r2SCAN on HSE06 geometries predicts that substitutional Li on the Al site complexed with substitutional B on the Al site (LiAl–BAl) in AlN (charge -1, spin 1/2, about C1 symmetry, nucleus: N with 1 B at 1.67 Å and 3 Al at 1.93 to 1.94 Å, 2.5 Å from the atom with the most spin) has a ¹⁴N NQCC of 1.58 MHz and a net spin within the atom's Voronoi cell of 0.094 electrons.

r2SCAN molecular dynamics predicts that the recoil ejection of H2O from the surface of rearranged form of amorphous HfO2 with F, then modified (added HF: 1.7 per nm²) (kick along the outward normal to the group H2O as a whole, which has 1 O-Hf bond to the surface and whose O lies 0.58 Å below the highest atom, 1.19 nm² cell at 0 K, one trajectory after a recoil of 1.717 eV) (remark: may be off, as the trajectory didn't conserve energy well; a learned potential made the glass) has an E_kin,⊥(H₂O) at t = 13.3 fs of 1.25 eV, an E_kin,⊥(H₂O) at t = 28.3 fs of 0.77 eV, an E_kin,⊥(H₂O) at t = 47.8 fs of 0.47 eV and an E_kin,⊥(H₂O) at t = 71.8 fs of 0.33 eV.

HSE06-D3(BJ)//r2SCAN+rVV10 gives the reaction Co* + 2 Cl* + HBr(g) → CoClBr(g) + HCl(g) at the added Co atom (originally bonded to 4 Cl) on CoCl2(10-14) with one added CoCl2 unit (1.49 nm² cell) (remark: r2SCAN+rVV10 missed its lab check on which materials etch) an overall energy of reaction per atom etched of 1.28 eV.

LDA + Kubo-Greenwood on PBEsol geometries gives antimony atoms randomly occupying rhodium lattice sites in cubic Rh in Fm3̄m (12.0 per 100 lattice sites, atoms at rest, averaged over directions) a ρ_res of 46.7 uOhm cm and a specific residual resistivity of the defects ρ0/c of 3.9 μΩ cm per % of sites.